Simulation summary

crystal  case  theory  remark  result
polar o-phase ZrO2 (Pca2_1) doped with Sr on 3.12% of cation sites, with 1.56% of the O sites vacant for charge compensation and a further 1.56% vacant uncompensated  stress-free, one quasi-random Zr31SrO62 cell  r2SCAN  not checked against measurements  lattice constant a 5.291 angstrom; b-axis lattice parameter 5.075 angstrom; lattice constant c 5.115 angstrom
zincblende ZnS with 33.3% Mg cation substitution  stress-free, one quasi-random Zn32Mg16S48 cell  LDA  not checked against measurements  lattice constant a 5.395 angstrom
zinc blende polymorph of Zn0.67Mg0.33O with an anion-site Se fraction of 2.08%  stress-free, one quasi-random Zn32Mg16O47Se cell  r²SCAN+rVV10  not checked against measurements  lattice constant a 4.563 angstrom
planar-constrained hexagonal h-GaN with 16.7% of the cations replaced by Zn and 16.7% by Zr  clamped to the wurtzite phase's (0001) plane at +2% biaxial strain, one quasi-random Ga32Zn8Zr8N48 cell  PBEsol  not checked against measurements  lattice constant a 3.333 angstrom; lattice constant c 4.841 angstrom
B3-type GaN with cation-site occupancies of 25% Ca and 25% Ge  stress-free, one quasi-random Ga24Ca12Ge12N48 cell  PBEsol  not checked against measurements  lattice constant a 4.664 angstrom
polar o-phase Hf0.5Zr0.5O2 (Pca2_1) doped with Sr on 3.12% of cation sites, with 1.56% of the O sites vacant for charge compensation and a further 1.56% vacant uncompensated  stress-free, one quasi-random Zr16Hf15SrO62 cell  HSE06  not checked against measurements  lattice constant a 5.251 angstrom; b-axis lattice parameter 5.058 angstrom; lattice constant c 5.098 angstrom
Ca/Ti co-doped rocksalt Al0.67Sc0.33N with 8.33% Ca and 8.33% Ti on the cation sites  stress-free, one quasi-random Al24Sc16Ti4Ca4N48 cell  r2SCAN  not checked against measurements  lattice constant a 4.317 angstrom
perovskite-phase SrTiO3 with Ba occupying 6 of the Sr sites and Zr occupying 6 of the Ti sites in 8 formula units  one quasi-random cell, stress-free, space group Cm, pseudocubic axes a ≤ b ≤ c  r²SCAN+rVV10  not checked against measurements  a 4.119 angstrom; unit cell parameter b 4.119 angstrom; lattice parameter c 4.146 angstrom; unit-cell volume per formula unit (V/Z) 70.34 Å³; mean interoctahedral B–X–B bond angle 169.4 degrees; maximum absolute deviation of the lattice angles α, β, γ from 90° 0.1 degrees
perovskite-phase CaTiO3 with Sr occupying 1 of the Ca sites and Zr occupying 1 of the Ti sites in 8 formula units  one quasi-random cell, stress-free, space group P1, pseudocubic axes a ≤ b ≤ c  r²SCAN+rVV10  not checked against measurements  a 3.841 angstrom; unit cell parameter b 3.850 angstrom; lattice parameter c 3.856 angstrom; unit-cell volume per formula unit (V/Z) 57.02 Å³
planar-constrained hexagonal h-AlN with 16.7% of the cations replaced by Mg and 16.7% by Zr  clamped to the wurtzite phase's (0001) plane at 0% biaxial strain, one quasi-random Al32Mg8Zr8N48 cell  LDA  not checked against measurements  lattice constant a 3.226 angstrom; lattice constant c 4.474 angstrom
polar orthorhombic ZrO2 (Pca2₁) with C on 3.12% of anion sites, charge-compensated by vacancies on 3.12% of O sites  stress-free, Zr32C2O60 cell  HSE06  not checked against measurements  lattice constant a 5.242 angstrom; b-axis lattice parameter 5.082 angstrom; lattice constant c 5.103 angstrom
layered hexagonal polymorph of Al0.75Sc0.25N (kept unbuckled) containing 4.17% calcium in its cation sublattice and 4.17% oxygen in its anion sublattice  stress-free, one quasi-random Al34Sc12Ca2N46O2 cell  r²SCAN+rVV10  not checked against measurements  lattice constant a 3.409 angstrom; lattice constant c 4.317 angstrom